{"formula": "IrO2", "sg": "P42/mnm", "case": "I trapped at a vacancy of Ir", "xc": "RPBE on rescaled r²SCAN geometries", "remark": "not checked against measurements; the small cell strains the interstitial, raising its energy", "log10 of the vacancies per host atom needed to trap half of the I (100 °C)": -94.5, "log10 of the vacancies per host atom needed to trap half of the I (400 °C)": -52.4, "log10 of the vacancies per host atom needed to trap half of the I (800 °C)": -32.9}